First-principles data

With DFT-PBEsol, we obtain for Y₃AlN₄ in P-43m an enthalpy of formation of -1.37 eV atom⁻¹.
With DFT (LDA), we obtain for Cs₄ZnHgCl₈ in Pm (remark: doubtful: it includes the strain energy of another functional's geometry) an enthalpy of formation of -1.73 eV atom⁻¹.